compound  space group  system  theory  remark  result
Pt7Rh2  P-31m  Ni-on-Pt substitution (next to 6 Pt and 6 Rh), 1 in 21  TM  doubtful: it includes the strain energy of another functional's geometry  substitution energy E_sub 0.18 eV
IrCoCu2S4  Pm  -  SevenNet-0 (machine-learned potential)  -  bulk modulus K 93 GPa